Simulation summary

| Formula | Case | Functional | Remark | Result |
|---|---|---|---|---|
| HCN/Rh(100) adsorption system | - | RPBE//rev-vdW-DF2 | the same calculation in rev-vdW-DF2 missed its lab check | adsorption energy (negative if bound) -1.39 eV; formation energy (against CH4(g), NH3(g) and H2(g)) 1.81 eV |
| Al(C2H5)F2 on Al/Ru-terminated RuAl(110) | - | r2SCAN+rVV10//rev-vdW-DF2 | the same calculation in rev-vdW-DF2 missed its lab check; the slab's lower magnetic state isn't used | adsorption energy (negative if bound) -2.19 eV; formation energy (against Al(s), CH4(g), HF(g) and H2(g)) -3.31 eV |
| Cl2 adsorbed on the clean m-HfO2(001) surface | associative (non-dissociative) adsorption at 0.95 nm⁻² | HSE06-D3//r2SCAN+rVV10 | not checked against measurements; partly dissociated, with a bond stretched by over 18%; the surface is metastable, as it has a lower form; at best metastable, as a reacted form is lower in r2SCAN+rVV10; a bond of the surface opens | adsorption energy (negative if bound) -0.77 eV |
| CH3OH adsorbed on Ru(10-15) precovered with 2.4 Me-amd per nm² | 1.69 nm² cell, Me-amd: N,N'-dimethylacetamidinate | r2SCAN+rVV10//rev-vdW-DF2 | the same calculation in rev-vdW-DF2 missed its lab check on clean surfaces | adsorption energy (negative if bound) -0.84 eV |
| Ni(acac)2 adsorbed on Al/Ni-terminated NiAl(110) precovered with 3.0 C2H5 per nm² | 1.64 nm² cell, acac: acetylacetonate | rev-vdW-DF2 | this method missed its lab check on clean surfaces | adsorption energy (negative if bound) -1.88 eV; change in adsorption energy from the clean surface (positive if weaker) -0.11 eV |
| CO2 on Al/Cu-terminated θ-CuAl2(101) | - | RPBE//rev-vdW-DF2 | the same calculation in rev-vdW-DF2 missed its lab check | adsorption energy (negative if bound) 0.09 eV; formation energy (against H2O(g), CH4(g) and H2(g)) 2.11 eV |
| CH3CH(CH3)OH adsorbed on the Mo(110) surface precovered with 1.8 × 10^14 CH2CHCHCH2/cm² | lateral cell area: 1.12 nm² | r2SCAN+rVV10//rev-vdW-DF2 | the same calculation in rev-vdW-DF2 missed its lab check on clean surfaces; the layer has a lower arrangement that the search missed | adsorption energy (negative if bound) -0.96 eV; change in adsorption energy from the clean surface (positive if weaker) 0.24 eV |
| MoF6 adsorbed on the Si-terminated Mo3Si(110) surface pre-covered by 14.8 H nm⁻² | lateral cell area: 1.35 nm² | r2SCAN+rVV10//rev-vdW-DF2 | the same calculation in rev-vdW-DF2 missed its lab check on clean surfaces | adsorption energy (negative if bound) -2.56 eV; change in adsorption energy from the clean surface (positive if weaker) 0.02 eV |